Rh5Sb (Cmmm) by r2SCAN meta-GGA -> C44 135 GPa, C55 127 GPa, C66 114 GPa
CuGdBaSe3 (Cmcm) by r2SCAN+rVV10 -> C11 109 GPa, C12 37.0 GPa, C13 21.3 GPa, C22 73.9 GPa, C23 32.1 GPa, C33 107 GPa
neodymium diselenide (P21/c) by r2SCAN+rVV10 -> C11 144 GPa, C12 46.7 GPa, C13 39.0 GPa, C22 117 GPa, C23 55.5 GPa, C33 125 GPa
SnZnCa2F8 (P2/m) by r2SCAN meta-GGA -> C44 7.5 GPa, C55 24.5 GPa, C66 42.6 GPa, C15 1.6 GPa, C25 5.9 GPa, C35 -1.0 GPa
In5Mg3 (I4/mmm) by r2SCAN meta-GGA -> C11 62.5 GPa, C12 37.7 GPa, C13 33.3 GPa, C33 80.8 GPa, C44 14.2 GPa, C66 18.2 GPa
vanadium(IV) selenide (R3m) by r2SCAN+rVV10 -> C11 145 GPa, C12 46.9 GPa, C13 12.0 GPa, C33 41.6 GPa, C44 11.3 GPa, C14 2.8 GPa
Cd6Sr11Sb12 (C2/m) by r2SCAN+rVV10 -> C11 73.0 GPa, C12 26.1 GPa, C13 17.9 GPa, C22 87.4 GPa, C23 18.5 GPa, C33 69.9 GPa
In2Zn3O6 (P1) by r2SCAN meta-GGA -> C24 -0.5 GPa, C25 -4.5 GPa, C26 -0.3 GPa, C34 -0.9 GPa, C35 -2.1 GPa, C36 1.0 GPa
SnPtSe4 (P2/m) by r2SCAN+rVV10 -> C46 -5.2 GPa
NaTPB (I-42m) by r2SCAN+rVV10 -> C11 15.3 GPa, C12 8.8 GPa, C13 9.0 GPa, C33 19.4 GPa, C44 8.3 GPa, C66 5.6 GPa
ScAl7N8 (Cm) by r2SCAN meta-GGA -> C46 3.3 GPa
Sc3Zr5 (Pmm2) by r2SCAN meta-GGA -> C11 146 GPa, C12 45.4 GPa, C13 47.0 GPa, C22 141 GPa, C23 48.5 GPa, C33 135 GPa